DFT results

Formula  Space group  Case  Functional  Onset of strong absorption (10 per μm) [eV]  Reflectance at 589 nm [%]  Refractive index at 589 nm  Extinction coefficient at 589 nm  Extinction coefficient at 193 nm  experiment
thortveitite-type Sc2Ge2O7  C2/m  at 12 GPa  DFT-PBEsol  5.135  11.69  2.039  0.000  0.876  Sc2Ge2O7 (C2/m) at ambient pressure: refractive index 1.847